{"compound": "orthorhombic ordered Cu2ZnSi0.5Ge0.5Se4", "space_group": "Amm2", "method": "r²SCAN", "remark": "doubtful: the gap is so narrow that the bands may be inverted", "conduction-band effective mass [mₑ]": 0.08}
{"compound": "triclinic ordered In0.5Ga0.5SeTe", "space_group": "P1", "method": "r2SCAN+rVV10+SOC", "conduction-band effective mass [mₑ]": 0.23}
{"compound": "cubic Cs2KIrH6", "space_group": "Fm-3m", "method": "MGGAC", "conduction-band effective mass [mₑ]": 0.84}
{"compound": "tetragonal Na5PO4Te", "space_group": "P4/nmm", "method": "HISS", "conduction-band effective mass [mₑ]": 0.39}
{"compound": "cubic Cs2AgIrCl6", "space_group": "Fm-3m", "method": "optB88-vdW", "conduction-band effective mass [mₑ]": 0.38}
{"compound": "trigonal FeC6Sn2N6", "space_group": "P-3", "method": "HSE06+D3", "conduction-band effective mass [mₑ]": 1.71}
{"compound": "Mg2SiO4", "space_group": "Fd-3m", "method": "AM05", "conduction-band effective mass [mₑ]": 0.39}
{"compound": "monoclinic ordered Sr3Si0.75Ge0.25O", "space_group": "Pm", "method": "GGA-PBEsol", "remark": "doubtful: the gap is so narrow that the bands may be inverted", "conduction-band effective mass [mₑ]": 0.12}
{"compound": "cubic CsVCl6", "space_group": "F-43m", "method": "HISS", "conduction-band effective mass [mₑ]": 3.43}
{"compound": "monoclinic ordered In0.6Al0.4P0.2Sb0.8", "space_group": "Cm", "method": "r²SCAN", "conduction-band effective mass [mₑ]": 0.07}
{"compound": "monoclinic BaSrSnTe3", "space_group": "C2", "method": "r²SCAN", "conduction-band effective mass [mₑ]": 0.27}
{"compound": "triclinic YPSe4", "space_group": "P-1", "system": "2D form, 2 layers thick", "method": "r2SCAN+D3(BJ)", "conduction-band effective mass [mₑ]": 0.79}